First-principles data

MACE-MPA-0 (machine-learned potential) predicts that MgZn₇S₈ (No. 156) has a bulk modulus of 67 GPa.